Within PW91, Cd at the Tl position in TlAgTe [Pnma] (with 12.5% cadmium) is found to have a calculated energy gap between occupied and unoccupied states of 0.000 eV.
Within PBE, NiSi$_2$ [I4/mcm] (remark: doubtful: it includes the strain energy of another functional's geometry) is found to have a formation enthalpy of -0.22 eV atom⁻¹. As measured, NiSi2 (Fm-3m) has a formation enthalpy of -94.2 kJ/mol (298 K).
Within PBE, Co at the Pt position (4-fold site) in Pt$_2$LiS$_3$ [R-3m] (with 25% cobalt) is found to have a net spin magnetisation per cell of 1 Bohr magnetons and a max. atomic spin moment m$_s$ of 0.952 Bohr magnetons.
Within PBEsol, InNi$_2$Ti$_2$ [P4$_2$/mnm] is found to have a density of states N(E) averaged over approximately E$_F$ ± 0.4 eV of 0.750 states/eV per atom.